DFT results

| compound | space group | system | theory | remark | conduction band minimum below the vacuum level [eV] | measured |
|---|---|---|---|---|---|---|
| NiAs-type MgTe | P63/mmc | (10-10) surface, 14.5 Å film | PBE+D4 | - | 4.4 | - |
| (11-20)-oriented lithium indium oxide surface | R-3m, No. 166 | film thickness 9.5 Å | LDA | - | 4.3 | - |
| arsenic | Cmce, No. 64 | free-standing 2D crystal, 1-layer | LDA | - | 4.1 | - |
| boron nitride | Fmm2, No. 42 | free-standing 2D crystal, layer count 4 | PBE | - | 2.0 | BN (cubic, F-43m): electron affinity = -0.3 eV |
| (110)-oriented zinc-blende gallium phosphide surface | - | film thickness 7.7 Å | PBE+D3(BJ) | - | 4.1 | electron affinity = 3.45 eV (single crystal, (110) face, cleaved surface, approximate preliminary value, photoemission) |
| indium arsenide | - | (110) slab, approximately 9 Å thick | PBEsol | - | 4.1 | - |
| bismuth bromide | - | free-standing 2D crystal | PBE | - | 4.3 | - |
| (010)-oriented monoclinic zirconia surface | P21/c, No. 14 | film thickness 10.5 Å | r2SCAN | - | 1.3 | ZrO2 (phase not stated): electron affinity = 2.5 eV |
| (0001)-oriented beta-tin nitride surface | - | film thickness 6.9 Å | r2SCAN | - | 5.6 | - |
| (11-20)-oriented AlGaO3 surface | R-3, No. 148 | film thickness 4.9 Å | PBE0@PBE | - | 4.1 | - |
| (11-20)-oriented B2NP surface | R3m, No. 160 | film thickness 7.3 Å | LDA | - | 5.1 | - |
| Pd2TeSe3 | P21 | sheet, 1 layer | optB88-vdW | doubtful | 4.0 | - |
| lead carbonate | - | (010) slab, thickness ~8 Å, Se replacing the outermost O atoms | HSE06@PBE | - | 3.0 | - |
| (110)-oriented Ba2S3 surface | I41md, No. 109 | film thickness 8.6 Å | PBE | - | 2.0 | - |
| titanium trichloride | - | Pb(Ti) defect in a sheet, 1 out of 8 | PBE | - | 5.3 | - |
| (010)-oriented ordered Hf0.5Ti0.5O2 surface | P21212, No. 18 | film thickness 7.6 Å | rev-vdW-DF2 | - | 4.2 | - |